Calculated properties

CoLa3Sb (space group Pm-3m) by r2SCAN+rVV10 => Drude plasma frequency 2.82 eV, root mean square (RMS) electron velocity on the Fermi surface 3.55 ×10⁵ m/s, resistivity–mean free path product (ρλ) 25.2 ×10⁻¹⁶ Ω m²
CaIrZn4 (space group Pmma) by r2SCAN => Drude plasma frequency 3.85 eV, root mean square (RMS) electron velocity on the Fermi surface 5.40 ×10⁵ m/s, resistivity–mean free path product (ρλ) 19.0 ×10⁻¹⁶ Ω m², lowest Drude plasma frequency 3.04 eV, largest principal plasma frequency 4.88 eV, resistivity × MFP along the best axis 11.8 ×10⁻¹⁶ Ω m²
La2Pd4Ge3Sb (space group P-4m2) by r2SCAN => Drude plasma frequency 4.31 eV, root mean square (RMS) electron velocity on the Fermi surface 5.11 ×10⁵ m/s, resistivity–mean free path product (ρλ) 14.1 ×10⁻¹⁶ Ω m², lowest Drude plasma frequency 2.95 eV, largest principal plasma frequency 4.85 eV, resistivity × MFP along the best axis 11.5 ×10⁻¹⁶ Ω m²
InPd3Ba2Sb4 (space group P-4m2) by r2SCAN+rVV10 => Drude plasma frequency 3.04 eV, root mean square (RMS) electron velocity on the Fermi surface 4.87 ×10⁵ m/s, resistivity–mean free path product (ρλ) 28.3 ×10⁻¹⁶ Ω m², lowest Drude plasma frequency 1.73 eV, largest principal plasma frequency 3.52 eV, resistivity × MFP along the best axis 21.8 ×10⁻¹⁶ Ω m²
YCu4P2 (space group P42/mnm) by r2SCAN => Drude plasma frequency 4.19 eV, root mean square (RMS) electron velocity on the Fermi surface 6.26 ×10⁵ m/s, resistivity–mean free path product (ρλ) 19.1 ×10⁻¹⁶ Ω m², lowest Drude plasma frequency 4.06 eV, largest principal plasma frequency 4.26 eV, resistivity × MFP along the best axis 18.3 ×10⁻¹⁶ Ω m²
TlNd2 (space group P63/mmc) by r2SCAN => Drude plasma frequency 2.62 eV, root mean square (RMS) electron velocity on the Fermi surface 3.24 ×10⁵ m/s, resistivity–mean free path product (ρλ) 25.3 ×10⁻¹⁶ Ω m², lowest Drude plasma frequency 2.56 eV, largest principal plasma frequency 2.66 eV, resistivity × MFP along the best axis 25.1 ×10⁻¹⁶ Ω m²
Rh5LaAs2 (space group Immm) by r2SCAN => Drude plasma frequency 3.49 eV, root mean square (RMS) electron velocity on the Fermi surface 3.68 ×10⁵ m/s, resistivity–mean free path product (ρλ) 16.7 ×10⁻¹⁶ Ω m², lowest Drude plasma frequency 2.81 eV, largest principal plasma frequency 4.09 eV, resistivity × MFP along the best axis 12.7 ×10⁻¹⁶ Ω m²
CaLaZn2Si2 (space group P-3m1) by r2SCAN => Drude plasma frequency 2.65 eV, root mean square (RMS) electron velocity on the Fermi surface 3.67 ×10⁵ m/s, resistivity–mean free path product (ρλ) 28.2 ×10⁻¹⁶ Ω m², lowest Drude plasma frequency 1.45 eV, largest principal plasma frequency 3.08 eV, resistivity × MFP along the best axis 21.3 ×10⁻¹⁶ Ω m²